Computed values

bare Si(100), with buckled dimers (p(2×2)), surface Si atom (bonded to 3 Si, and to Ta of the adsorbate; 0.3 Å below the adsorbate-free surface's top heavy atom) beside reacted TaCl5 (split into Cl4Ta (on Si) and Cl (on Si)), coverage 0.85 per nm² by HSE06 ΔSCF on r2SCAN+rVV10 geometries (remark: its lab check passed, but had no case like this; other products may be lower) => Si 2p3/2 binding energy (referenced to the vacuum level of the adsorbate-free surface, calibrated to one measured line) 104.51 eV, Si 2p3/2 core-level shift with respect to the substrate line 0.22 eV